Q: What does r2SCAN meta-GGA give for a random alloy of Sr0.238Ba0.762TiO3 (Pm-3m) (remark: The cell didn't keep the structure that is given, since the atoms of one kind of site moved 0.12 Å together, so its values are those of a distorted form)?
A: The mean lengths of the given structures bonds (Sr–O) is 2.80 Å and the mean lengths of the given structures bonds (Ba–O) is 2.84 Å.

Task: estimate the r2SCAN meta-GGA result for the (10-11) surface of IrSb (P63/mmc) (ending in half a plane of Ir over Sb).
Answer: tensile surface stress averaged over directions 0.9 N/m